Relaxed structures from a DFT study of these cases:
- cleavage on the (101) plane of BaTiO3 (P4mm); tetragonal perovskite structure, cut between atomic planes 0.05 Å apart, with O outermost on both sides
- the (101) surface of BaTiO3 (P4mm); tetragonal perovskite structure, cut between atomic planes 0.05 Å apart, with O outermost on both sides

They can include metastable forms, forms that only their symmetry keeps from distorting, and reference structures, such as a clean host or a free molecule. Many lattices were held, and may come from another functional. Learned potentials proposed many of the starting structures, and made any amorphous part.

A slab (6 Ba, 18 O and 6 Ti atoms), relaxed in r2SCAN with the first 9 atoms held:
30
Lattice="3.9714 0 0 0 5.7212 0 0 0 31.1" pbc="T T F"
Ba 0 2.549 13.332
O 0 5.342 13.397
O 1.986 1 14.826
O 1.986 3.808 14.877
Ti 1.986 2.499 16.138
Ba 0 5.305 16.191
O 0 2.378 16.255
O 1.986 0.843 17.735
O 1.986 3.756 17.685
O 1.986 1.147 6.416
O 1.986 4.184 6.451
Ba 0 2.676 7.044
Ti 1.986 5.549 7.517
O 1.986 1.14 9.133
O 1.986 4.046 9.127
Ti 1.986 2.633 10.288
O 0 2.578 10.499
Ba 0 5.45 10.551
O 1.986 1.054 12.012
O 1.986 3.991 11.984
Ti 1.986 5.436 13.239
Ba 0 2.346 18.976
Ti 1.986 5.259 18.979
O 0 5.099 19.123
O 1.986 0.675 20.609
O 1.986 3.623 20.733
O 0 1.848 21.47
Ti 1.986 2.236 21.799
Ba 0 5.053 21.959
O 0 2.988 23.276

A slab (6 Ba, 18 O and 6 Ti atoms), relaxed in r2SCAN with the first 10 atoms held:
30
Lattice="3.9714 0 0 0 5.7212 0 0 0 31.1" pbc="T T F"
O 1.986 1.051 13.447
O 1.986 3.964 13.397
Ti 1.986 5.464 14.709
Ba 0 2.549 14.762
O 0 5.342 14.826
O 1.986 1 16.255
O 1.986 3.808 16.306
Ti 1.986 2.499 17.568
Ba 0 5.305 17.62
O 0 2.378 17.685
O 0 0.567 7.783
Ba 0 2.588 8.98
Ti 1.986 5.533 9.193
O 0 5.009 9.638
O 1.986 1.169 10.311
O 1.986 3.897 10.546
O 0 2.522 11.948
Ti 1.986 2.749 11.961
Ba 0 5.498 12.023
O 1.986 3.74 18.984
O 1.986 0.864 19.077
Ba 0 2.459 20.362
O 0 5.238 20.544
Ti 1.986 5.389 20.553
O 1.986 0.999 21.857
O 1.986 3.763 21.883
Ti 1.986 2.549 23.424
Ba 0 5.372 23.657
O 1.986 1.14 24.45
O 1.986 3.83 24.553

A slab (6 Ba, 18 O and 6 Ti atoms), relaxed in r2SCAN with the first 8 atoms held:
30
Lattice="3.9714 0 0 0 5.7212 0 0 0 29.6" pbc="T T F"
Ti 1.986 5.464 13.229
Ba 0 2.549 13.282
O 0 5.342 13.346
O 1.986 1 14.776
O 1.986 3.808 14.826
Ti 1.986 2.499 16.088
Ba 0 5.305 16.141
O 0 2.378 16.205
O 0 0.444 6.226
Ba 0 2.486 7.423
Ti 1.986 5.42 7.637
O 0 4.918 8.084
O 1.986 1.062 8.744
O 1.986 3.782 8.94
O 0 2.429 10.382
Ti 1.986 2.65 10.391
Ba 0 5.408 10.47
O 1.986 1 11.846
O 1.986 3.891 11.766
O 1.986 3.742 17.487
O 1.986 0.874 17.577
Ba 0 2.47 18.88
O 0 5.252 19.045
Ti 1.986 5.404 19.078
O 1.986 1.017 20.362
O 1.986 3.787 20.388
Ti 1.986 2.583 21.94
Ba 0 5.404 22.192
O 1.986 1.172 22.963
O 1.986 3.862 23.069

A slab (6 Ba, 18 O and 6 Ti atoms), relaxed in r2SCAN with the first 8 atoms held:
30
Lattice="3.9714 0 0 0 5.7212 0 0 0 29.6" pbc="T T F"
Ti 1.986 5.464 13.229
Ba 0 2.549 13.282
O 0 5.342 13.346
O 1.986 1 14.776
O 1.986 3.808 14.826
Ti 1.986 2.499 16.088
Ba 0 5.305 16.141
O 0 2.378 16.205
O 1.988 1.147 6.418
Ba 3.969 2.553 7.443
O 0.006 5.256 7.57
Ti 1.987 5.646 7.644
O 1.994 3.811 8.935
O 1.998 1.03 9.074
O 0.034 2.486 10.386
Ti 1.926 2.652 10.381
Ba 3.962 5.409 10.445
O 1.993 3.916 11.78
O 1.99 1.019 11.891
O 1.99 3.742 17.51
O 1.991 0.879 17.612
Ba 3.964 2.397 18.956
O 0.025 5.186 18.999
Ti 1.94 5.352 19
O 1.994 3.729 20.338
O 1.992 0.791 20.457
O 0.004 2.222 21.843
Ti 1.985 2.618 21.762
Ba 3.969 5.245 21.917
O 1.988 3.839 22.995

A slab (6 Ba, 18 O and 6 Ti atoms), relaxed in r2SCAN with the first 8 atoms held:
30
Lattice="3.9714 0 0 0 5.7212 0 0 0 29.6" pbc="T T F"
Ti 1.986 5.464 13.229
Ba 0 2.549 13.282
O 0 5.342 13.346
O 1.986 1 14.776
O 1.986 3.808 14.826
Ti 1.986 2.499 16.088
Ba 0 5.305 16.141
O 0 2.378 16.205
O 1.973 1.151 6.418
Ba 3.966 2.556 7.444
O 3.957 5.258 7.569
Ti 1.977 5.649 7.644
O 1.97 3.813 8.934
O 1.966 1.032 9.074
O 3.932 2.488 10.385
Ti 2.04 2.654 10.381
Ba 0.005 5.411 10.444
O 1.976 3.918 11.781
O 1.979 1.02 11.889
O 1.997 0.957 17.535
O 1.994 3.831 17.547
Ba 3.962 2.404 18.945
Ti 1.915 5.221 18.951
O 0.044 5.278 18.962
O 2.001 1.033 20.308
O 2.005 3.992 20.421
Ti 1.989 2.166 21.729
O 0.014 2.548 21.81
Ba 0.001 5.245 21.88
O 1.996 0.952 22.965

A slab (6 Ba, 18 O and 6 Ti atoms), relaxed in r2SCAN with the first 8 atoms held:
30
Lattice="3.9714 0 0 0 5.7212 0 0 0 29.6" pbc="T T F"
Ti 1.986 5.464 13.229
Ba 0 2.549 13.282
O 0 5.342 13.346
O 1.986 1 14.776
O 1.986 3.808 14.826
Ti 1.986 2.499 16.088
Ba 0 5.305 16.141
O 0 2.378 16.205
O 1.986 1.141 6.409
Ba 0 2.545 7.465
O 0 5.247 7.564
Ti 1.986 5.641 7.638
O 1.986 3.809 8.936
O 1.986 1.026 9.065
O 0 2.483 10.382
Ti 1.986 2.651 10.384
Ba 0 5.41 10.443
O 1.986 3.913 11.775
O 1.986 1.017 11.886
O 1.986 3.741 17.503
O 1.986 0.881 17.605
Ba 0 2.4 18.954
O 0 5.19 18.991
Ti 1.986 5.356 19
O 1.986 3.732 20.33
O 1.986 0.794 20.451
O 0 2.229 21.835
Ti 1.986 2.625 21.758
Ba 0 5.251 21.926
O 1.986 3.848 22.985

A slab (12 Ba, 36 O and 12 Ti atoms), relaxed in r2SCAN with the first 16 atoms held:
60
Lattice="3.9714 0 0 0 11.4424 0 0 0 29.6" pbc="T T F"
Ti 1.986 5.464 13.229
Ti 1.986 11.185 13.229
Ba 0 2.549 13.282
O 0 5.342 13.346
Ba 0 8.27 13.282
O 0 11.063 13.346
O 1.986 1 14.776
O 1.986 3.808 14.826
O 1.986 6.721 14.776
O 1.986 9.529 14.826
Ti 1.986 2.499 16.088
Ba 0 5.305 16.141
Ti 1.986 8.221 16.088
Ba 0 11.027 16.141
O 0 2.378 16.205
O 0 8.099 16.205
O 1.986 1.15 6.419
O 1.986 6.871 6.419
Ba 0 2.553 7.45
Ba 0 8.274 7.45
O 0 5.255 7.571
Ti 1.986 5.647 7.643
O 0 10.976 7.571
Ti 1.986 11.368 7.643
O 1.986 3.812 8.938
O 1.986 9.533 8.938
O 1.986 1.029 9.073
O 1.986 6.75 9.073
O 0 2.487 10.387
Ti 1.986 2.655 10.382
Ba 0 5.412 10.444
O 0 8.208 10.387
Ti 1.986 8.376 10.382
Ba 0 11.133 10.444
O 1.986 3.914 11.779
O 1.986 9.636 11.779
O 1.986 1.017 11.892
O 1.986 6.739 11.892
O 1.986 3.742 17.508
O 1.986 9.463 17.508
O 1.986 0.88 17.611
O 1.986 6.601 17.611
Ba 0 2.397 18.955
O 0 5.186 18.996
Ti 1.986 5.351 18.998
Ba 0 8.119 18.955
O 0 10.907 18.996
Ti 1.986 11.073 18.998
O 1.986 3.727 20.337
O 1.986 9.448 20.337
O 1.986 0.789 20.454
O 1.986 6.511 20.454
O 0 2.219 21.839
Ti 1.986 2.615 21.761
O 0 7.94 21.839
Ti 1.986 8.336 21.761
Ba 0 5.24 21.913
Ba 0 10.961 21.913
O 1.986 3.834 22.994
O 1.986 9.556 22.994

A slab (12 Ba, 36 O and 12 Ti atoms), relaxed in r2SCAN with the first 16 atoms held:
60
Lattice="3.9714 0 0 0 11.4424 0 0 0 29.6" pbc="T T F"
Ti 1.986 5.464 13.229
Ti 1.986 11.185 13.229
Ba 0 2.549 13.282
O 0 5.342 13.346
Ba 0 8.27 13.282
O 0 11.063 13.346
O 1.986 1 14.776
O 1.986 3.808 14.826
O 1.986 6.721 14.776
O 1.986 9.529 14.826
Ti 1.986 2.499 16.088
Ba 0 5.305 16.141
Ti 1.986 8.221 16.088
Ba 0 11.027 16.141
O 0 2.378 16.205
O 0 8.099 16.205
O 1.989 1.152 6.421
O 1.989 6.873 6.421
Ba 3.969 2.556 7.446
Ba 3.969 8.277 7.446
O 0.007 5.259 7.572
Ti 1.986 5.65 7.646
O 0.007 10.98 7.572
Ti 1.986 11.371 7.646
O 1.994 3.814 8.935
O 1.994 9.535 8.935
O 1.998 1.032 9.076
O 1.998 6.753 9.076
O 0.032 2.488 10.385
Ti 1.931 2.655 10.38
Ba 3.963 5.412 10.445
O 0.032 8.209 10.385
Ti 1.931 8.376 10.38
Ba 3.963 11.133 10.445
O 1.993 3.916 11.779
O 1.993 9.638 11.779
O 1.99 1.019 11.891
O 1.99 6.74 11.891
O 1.99 3.741 17.51
O 1.99 9.462 17.51
O 1.991 0.878 17.61
O 1.991 6.599 17.61
Ba 3.962 2.393 18.956
O 0.029 5.183 18.996
Ti 1.934 5.348 18.998
Ba 3.962 8.114 18.956
O 0.029 10.904 18.996
Ti 1.934 11.069 18.998
O 1.995 3.727 20.338
O 1.995 9.448 20.338
O 1.992 0.787 20.456
O 1.992 6.509 20.456
O 0.005 2.218 21.841
Ti 1.985 2.613 21.76
O 0.005 7.939 21.841
Ti 1.985 8.334 21.76
Ba 3.968 5.239 21.918
Ba 3.968 10.96 21.918
O 1.988 3.832 22.995
O 1.988 9.553 22.995
